Computed values

Formula, Symmetry, System, Functional, Energy of formation [eV/atom]
Se4 Ta1, P4/mcc, -, r²SCAN, -0.55
BiGeTe3, P-31m, -, r2SCAN+D4, -0.19
Al1 Mg14 Sn1, P-6m2, -, r²SCAN, -0.01
niobium trisulfide-HP, -, -, r2SCAN+D4, -0.97
Cu2 Dy1 Ge2, I4/mmm, -, GGA-PBEsol, -0.56
Ca2 P3 Pt7 V1, I-4m2, -, r²SCAN, -0.94
N2 Zn1 Zr1, I4_1/amd, -, r2SCAN+rVV10, -1.11
double perovskite LiLa2IrO6, -, -, r²SCAN, -2.59
ordered Ga2Te2.5S0.5, Pmm2, -, r2SCAN+rVV10, -0.43
O32 Ta1 Zr15, P1, -, r²SCAN, -3.68
HfZrO, P3m1, -, r²SCAN, -1.89
Mg5 Rh2, P6_3/mmc, -, revTPSS, -0.28
Ge1 Li1 Y1, P-62m, -, GGA-PBEsol, -0.77
ordered In0.75Ga0.25Bi, P-43m, -, r2SCAN+rVV10, -0.02
Bi2 Ca1 F4 S2, I4/mmm, -, r²SCAN, -2.33
MgMnTe2, P-4m2, -, r2SCAN+rVV10, -0.78
Cu3Ag2, P4/nmm, -, r²SCAN, 0.05
Ge1 Mn1 Te4 Tl2, I-42m, -, r²SCAN, -0.35
triclinic potassium gadolinium molybdate, -, -, r²SCAN, -2.62
Be2GeSiN4, Pc, -, r²SCAN, -1.08
Au2 P4 Sr1, Fddd, -, r²SCAN, -0.51
O9 Si3 Y2, P6_3/mcm, -, r²SCAN, -3.36
Cr1 Ni16 O48 Sr15, P1, -, r2SCAN+U, -1.81
Ti2 Zr1, P6/mmm, without spin polarization, r2SCAN+rVV10, 0.04
Co2 Hf5 Te2, Cmcm, -, r2SCAN+rVV10, -0.54
TbPd5Sb, P4/mmm, -, r²SCAN, -0.73
ordered NbW0.5Mo0.5, Immm, -, r²SCAN, -0.06
Hf36 Mo1 P17 Sn18, P-3m1, -, r²SCAN, -0.81
Li7 Nb1 O6, R3, -, r²SCAN, -2.33
B10 Ba5 Rh14, Fmmm, -, r²SCAN, -0.52
Au1 I3 Rb4, Cmmm, -, r2SCAN+rVV10, -1.31
As4 Ba3, Fdd2, -, r2SCAN+rVV10, -1.21